HSE06 run on Mg on Hf's site near the interface of monoclinic HfO2(001) on amorphous SiO2, 1.2 Å into the monoclinic HfO2 from interface 2, at a site bonded to 7 O (remark: one site in one model; this method missed its lab check) finished: ε_opt(-1→-2) above the m-HfO2 VBM = 3.52 eV, E_relax after vertical transition (-1 → -2) = 1.76 eV, ε_opt(-2→-1) above the m-HfO2 VBM = 0.41 eV, E_relax after vertical transition (-2 → -1) = 1.35 eV, configuration coordinate displacement ΔQ for the -1/-2 transition = 3.9 amu^½ Å